According to r2SCAN, KLaVO4 [P4/nmm] has a calculated least direct gap of 0.99 eV.